First-principles data

We ran r2SCAN+SOC on tetragonal Ag₃RuSc₄ (P4/mmm, no. 123) and found that its mean atomic volume is 18.9 A^3/atom.
We ran HSE06 on hexagonal AuC₂Ti₄Zn (P6̄m2, no. 187) and found that its calculated bandgap energy is 0.00 eV.
When rhombohedral HfSe₆Sn₂ (R3̄, no. 148) (external pressure of 2 GPa) is calculated with r2SCAN+D3(BJ), the lowest optical-branch frequency at the BZ center (negative for an imaginary mode) is 32.62 1/cm.
We ran rMGGAC on La2Rh (R-3m) (-1.6% biaxial strain in the (0001) plane) and found that its density of states N(E) averaged over approximately EF ± 0.2 eV is 0.993 states/eV per atom and its mean carrier speed at the Fermi energy is 3.522 10⁵ m/s.
We ran r²SCAN on trigonal Al₄Ga₂P₃Sb₃ (P3m1, no. 156) and found that its lowest optical-branch frequency at the BZ center (negative for an imaginary mode) is 37.74 1/cm, its mean phonon thermal conductivity κph at a temperature of 300 K is 18.72 W/(m K), its 300 K lattice thermal conductivity (LTC) transverse to the c axis is 22.54 W/(m K) and its lattice thermal conductivity (κxx + κyy + κzz)/3 at 300 K with one isotope per element is 19.03 W/(m K).
When rhombohedral AlGaI₆Sn (R3, no. 146) (-0.5% axial strain in the [11̄00] direction) is calculated with r2SCAN+D3(BJ), the lowest optical-branch frequency at the BZ center (negative for an imaginary mode) is 22.11 1/cm.
We ran LDA+SOC on orthorhombic MoZr₃ (Imma, no. 74) and found that its calculated bandgap energy is 0.00 eV.
We ran r²SCAN on triclinic B₂O₃S₃SnZr (P1, no. 1) and found that its lowest optical-branch frequency at the BZ center (negative for an imaginary mode) is 57.09 1/cm, its direction-averaged optical dielectric constant is 5.238 and its n∞ (orientational average) is 2.289.
When monoclinic Au₆Bi₃SeTe₂ (Cm, no. 8) is calculated with r²SCAN, the mean atomic volume is 24.5 A^3/atom.
We ran r²SCAN on tetragonal Cl₂Cs₂F₄Se (I4/m, no. 87) and found that its static relative permittivity is 6.9.
We ran BLYP on CaCu4In (F-43m) (+1.5% uniaxial strain along [001]) and found that its mean atomic volume is 16.9 A^3/atom.
When ScPd2Ag (P4/mmm) is calculated with r²SCAN, the lowest optical-branch frequency at the BZ center (negative for an imaginary mode) is 124.8 1/cm, the basal-plane resistivity due to electron-phonon scattering at 300 K is 14.54 μΩ cm, the ρc (phonon-limited, 300 K) is 15.37 μΩ cm, the electron-phonon interaction constant lambda is 0.087 and the mean free path le of conduction electrons at 300 K is 44.45 nm.
We ran OFR2 on tetragonal MgRhY₂ (P4/mmm, no. 123) and found that its ΔEf is -0.46 eV/atom.
We ran MACE-MPA-0 (machine-learned potential) on La2NiSb (Amm2) (on the lattice of Sc2NiSb) and found that its lowest optical-branch frequency at the BZ center (negative for an imaginary mode) is 69.79 1/cm.
When rhombohedral AsCTi₂ (R3m, no. 160) is calculated with PBEsol (remark: without LO-TO splitting), the highest phonon wavenumber at q = 0 (without LO–TO splitting) is 614 1/cm.
When orthorhombic Hf₂PdSi₂ (Immm, no. 71) (external pressure of 3 GPa) is calculated with r2SCAN-L, the mean atomic volume is 16.2 A^3/atom.
When B2SiGe3P2 (C2) is calculated with PBEsol, the mean atomic volume is 16.2 A^3/atom.
We ran r2SCAN+D3(BJ) on Ta3S2 (I4/mmm) (on the lattice of V3S2) (remark: doubtful: a control may not isolate what it is meant to, or may not be quite as described; without LO-TO splitting) and found that its highest phonon wavenumber at q = 0 (without LO–TO splitting) is 429 1/cm.
When rhombohedral C₂HfWZr (R3m, no. 160) is calculated with PBEsol, the calculated bandgap energy is 0.00 eV.
When hexagonal BaCdPb (P6₃/mmc, no. 194) is calculated with HSE06, the ΔEf is -0.55 eV/atom.
We ran PET-OMat-S (machine-learned potential) on tetragonal CuMg₄Pt (I422, no. 97) and found that its bulk elastic modulus is 65 GPa.
We ran AM05 on monoclinic HfO₄Zr (Pc, no. 7) and found that its mean atomic volume is 11.1 A^3/atom.
When trigonal Al₂Cd₂Se₃Te₂ (P3̄m1, no. 164) is calculated with r2SCAN+D3(BJ) (remark: doubtful: two programs disagree under rVV10), the mh* (harmonic average over directions) is 0.692 m₀.
We ran r²SCAN on tetragonal AuMg₂Sn (P4/mmm, no. 123) and found that its electrical resistivity at 300 K is 8.9 μΩ cm.